Compound; Symmetry; Case; Method; Result; expt.
GaAlO3; No. 155; Zn-for-Ga substitution (Zn_Ga), 1 in 8; DFT-PBE; maximum local spin moment 0.095 Bohr magnetons; -
ε-Cu3Sn; No. 59; -; DFT-PBEsol; E_form 0.0 eV per atom; formation enthalpy = -32.8 kJ/mol, or -0.085 eV/atom (orthorhombic Cu3Ti type)
dibarium nitride; No. 166; -; AM05; "density of states within about 0.2 eV of the Fermi energy 0.617 states/eV per atom; Fermi-surface average of vF 2.936 10⁵ m/s"; -
NbAs; I41md; -; PET-OMat-S (machine-learned potential); E_form -0.7 eV per atom; -